Calculated properties

When Ca₂O₃Pd (space group Immm) is calculated with PBEsol, the lowest zone-center optical phonon frequency (negative if imaginary) is -189.0 cm^-1. We ran MACE-MPA-0 (machine-learned potential) on Co₂CuNb (space group P4/mmm) and found that its lowest zone-center optical phonon frequency (negative if imaginary) is 157.3 cm^-1. When CoRuAl2 (space group P4/mmm) (1 + 1 superlattice) is calculated with r2SCAN, the bulk resistivity at room temperature is 6.8 micro-ohm cm. We ran SevenNet-0 (machine-learned potential) on BeS₂Zn (space group P3m1) (+2% uniaxial strain parallel to [0001]) and found that its energy relative to the unstrained structure is 2.860 meV/atom and its axial stress under uniaxial loading (tensile positive) is 2.641 GPa. We ran PBEsol on rock-salt CaSe (space group Fm-3m) (-1% biaxial strain in the (001) plane) and found that its energy relative to the unstrained structure is 2.254 meV/atom and its mean in-plane stress σ_∥ (positive = tensile) is -1.408 GPa. We ran PBEsol on YNi₂B₂C (yttrium nickel borocarbide) (space group I4/mmm) (-1% equibiaxial strain in (001)) and found that its a-axis lattice constant is 3.467 Å, its c lattice constant is 10.43 Å, its crystal density is 6.353 g cm⁻³, its nearest-neighbor distance averaged over all atoms is 1.842 Å, its smallest first-neighbour distance of carbon is 1.493 Å and its distance from C to its farthest first-shell neighbor is 1.493 Å. Experimentally, unstrained YNi2B2C (body-centered tetragonal, I4/mmm) has a = 3.53, c = 10.57 Å (single crystal, x-ray diffraction). We ran HSE06 on wurtzite aluminium nitride (space group P6₃mc) (-1% equibiaxial strain in (0001)) and found that its calculated electronic band gap is 5.70 eV. In the lab, unstrained AlN (adamantine, P63mc) shows a band gap of 6.2 eV (300 K). When BeTe (beryllium telluride) (space group F-43m) (ε = +2% along [111], all other strain components zero) is calculated with HSE06, the calculated electronic band gap is 2.60 eV. When unstrained BeTe (F-43m) is measured, the band gap is 2.8 eV (indirect). We ran PET-MAD-S 1.6 (machine-learned potential) on rock-salt NaBr (space group Fm-3m) (+1% biaxial strain in the (111) plane) and found that its energy relative to the unstrained structure is 0.647 meV/atom and its mean in-plane stress σ_∥ (positive = tensile) is 0.392 GPa. We ran PBEsol on L11 CuPt (+3% uniaxial strain parallel to [0001]) and found that its lowest zone-center optical phonon frequency (negative if imaginary) is 102.6 cm^-1, its phonon-limited in-plane resistivity ρ_ab at 300 K is 3.008 micro-ohm cm, its phonon-limited electrical resistivity ρ_c at 300 K is 4.632 micro-ohm cm, its λ_ep is 0.156 and its average distance an electron travels between collisions at 300 K is 25.52 nm. When rutile-type iridium(IV) oxide (under an applied pressure of 3 GPa) is calculated with RPBE, the DOS near E_F (about ±0.2 eV) is 0.506 states/eV per atom. We ran GW (G0W0@PBEsol) on FO₃Rb (space group R3m) and found that its calculated direct gap E_g,dir is 5.500 eV.